DFT results

Ga in place of one Si atom 4.6 Å below the Si-terminated NiSi2(111) surface / rev-vdW-DF2 / height of Ga above the clean surface's top atoms: -4.60 Å / displacement of Ga from the lattice site: 0.02 Å / distance from Ga to the nearest Ni: 2.42 Å / distance from Ga to the nearest Si: 2.71 Å / Bader charge of Ga: 0.42 e / largest displacement of a host atom: 0.08 Å
single Ga-for-Al substitution in the terminating Al plane of RuAl(100) / rev-vdW-DF2 / height of Ga above the clean surface's top atoms: 0.08 Å / displacement of Ga from the lattice site: 0.08 Å / distance from Ga to the nearest Ru: 2.50 Å / distance from Ga to the nearest Al: 2.91 Å / Bader charge of Ga: 0.20 e / largest displacement of a host atom: 0.01 Å
Ga in place of one Rh atom 2.3 Å below the Al/Rh-terminated RhAl(110) surface / rev-vdW-DF2 / height of Ga above the clean surface's top atoms: -1.91 Å / displacement of Ga from the lattice site: 0.34 Å / distance from Ga to the nearest Rh: 2.64 Å / distance from Ga to the nearest Al: 2.67 Å / Bader charge of Ga: -0.21 e / largest displacement of a host atom: 0.37 Å
Ga in place of one Ta atom 4.0 Å below the Al-terminated Al3Ta(110) surface, Ga relaxes off the site / rev-vdW-DF2 / height of Ga above the clean surface's top atoms: -3.08 Å / displacement of Ga from the lattice site: 0.90 Å / distance from Ga to the nearest Al: 2.67 Å / distance from Ga to the nearest Ta: 3.23 Å / Bader charge of Ga: -0.93 e / largest displacement of a host atom: 0.64 Å